ωB97M-V//ωB97X-D3(BJ) predicts that the gas-phase dissociative electron attachment e⁻ + Si(NMe2)3(OiPr) → Si(NMe2)2(OiPr)⁻ + NMe2 (remark: not checked against measurements) has a thermochemical threshold energy at 0 K of 3.11 eV. RPBE//r²SCAN+rVV10 predicts that the reaction SiH2(g) + H* → SiH3* (insertion in a surface bond) at a surface Ge atom on hydrogen-covered germanium (001) 2×1 surface (lateral cell area of 2.56 nm²) (remark: not checked against measurements; a structure isn't fully relaxed) has a reaction energy (from the separated reactants to the product) of -2.60 eV. PW6B95-D3(BJ)//ωB97X-D3(BJ) predicts that the gas-phase reaction HfCp2Cl2 + cyclo[CH2SiH2CH2SiH2] → Hf(CH2SiH2CH2SiH2Cl)Cp2Cl (second reactant: a molecular model of a carbosilane ring of two Si; surface modeled: a low-k organosilicate) (remark: not checked against measurements; another of the model's groups binds in the highest saddle, which may lie too low) has an activation enthalpy at 298 K (from separated reactants, singlet path) of 142.3 kJ/mol. DLPNO-CCSD(T)/CBS//B3LYP-D4 plus ωB97M-V/SMD solvation gives the aqueous cleavage of the Si-Si bond of SiH3-SiH3 (a cluster model of silicon) by H3PO4 (3 further explicit waters, etchant at 1 mol/L, direct path with no adduct) (remark: this method missed its lab check) a Gibbs energy barrier at 25 °C (largest rise from the reactants or any minimum reached first) of 149.7 kJ/mol and a log10 of the Eyring rate per bond in s⁻¹ (25 °C, 1 mol/L of etchant) of -13.4.